Computed values

## V_O–N complex near the a-Al2O3/bixbyite In2O3(001) interface, depth in a-Al2O3 = 1.2 Å, relative to interface 1
HISS results
remark: one site in one model; the same calculation in HSE06 missed its lab check
thermodynamic charge transition level ε(+3/+2) above the valence-band maximum of bixbyite In2O3: 1.85 eV
thermodynamic charge transition level ε(+2/0) above the valence-band maximum of bixbyite In2O3: 2.47 eV
thermodynamic charge transition level ε(0/-1) above the valence-band maximum of bixbyite In2O3: 3.29 eV